Calculated properties

When trigonal WTiMoS6 (P3m1, #156) is calculated with LDA, the N(E) within ~0.2 eV of E_F is 0.188 states/eV per atom.
When tetragonal CsSnBr3 (P4/mbm, #127) (-1.5% biaxial strain in the (001) plane) is calculated with PET-OMat-S (machine-learned potential), the V/N is 39.8 Å^3/atom.
When Ru2CuAl4 (I4/mmm) is calculated with r²SCAN, the ρ is 6.267 g/cm3, the ⟨d_NN⟩ is 2.501 Å, the a-axis lattice constant is 3.230 Å, the c-axis length is 18.98 Å and the ⟨d⟩ from the Ru site to its 13 NNs is 2.770 Å.
When monoclinic Au2I4BrCl (Pm, #6) is calculated with PBEsol, the ΔH_f is -0.19 eV/atom.
When tetragonal MgCd6ZnS8 (P-42m, #111) is calculated with PBEsol, the V/N is 23.7 Å^3/atom.
When ZrGeO4 (I41/amd) is calculated with r²SCAN, the lowest q = 0 optical phonon frequency ν_opt (minus sign if imaginary) is 109.6 cm⁻¹.
When monoclinic Y6As2SbBi3 (C2/m, #12) is calculated with PET-MAD-S 1.6 (machine-learned potential), the V/N is 28.8 Å^3/atom.
When rhombohedral Nb3Ru4In (R-3m, #166) (+1.5% biaxial strain in the (0001) plane) is calculated with MACE-MPA-0 (machine-learned potential), the strain-induced change in total energy is 6.977 meV/atom and the average in-plane normal stress (+ tensile, − compressive) is 4.512 GPa.
We ran r²SCAN on monoclinic CoAuInSb (P2/m, #10) (Pm order with 67% unlike pairs) and found that its ρ is 10.36 g/cm3 and its ⟨d_NN⟩ is 2.638 Å.
We ran rVV10 on C4MnNO5 (C2/c) and found that its ΔH_f is -0.75 eV/atom.
We ran r²SCAN on rhombohedral Y3MoO6 (R-3, #148) (+2% biaxial strain in the (10-10) plane) (remark: doubtful: a missing or small moment may come from starting with too little spin, or none) and found that its c-axis length is 9.604 Å, its ρ is 5.700 g/cm3, its ⟨d_NN⟩ is 2.133 Å, its shortest Mo–neighbor distance in the first coordination shell is 1.944 Å, its longest center-to-vertex distance in the Mo coordination polyhedron is 2.218 Å and its out-of-plane strain ε_⊥ for the (10-10) orientation is -2.426 %.
We ran HSE06 on rhombohedral Ba6Mn2N6O (R-3, #148) and found that its N(E) within ~0.4 eV of E_F is 0.201 states/eV per atom, its spin polarisation near the Fermi level is 98.87 % and its maximum atom-resolved spin moment is 0.807 μB.